DFT results

platinum nickel arsenide Pt₅NiAs (space group Pmmm), Zn-on-As substitution, 1 in 4 / DFT (PBEsol) / density of states within about 0.4 eV of the Fermi level: 1.137 states/eV per atom / net spin moment of the cell: 0.000 μB / largest spin moment on one atom: 0.705 μB
Rb2CdF4 (space group I4/mmm), (001) surface, 6.9 Å film / DFT (PBEsol) / surface energy: 0.2 J/m²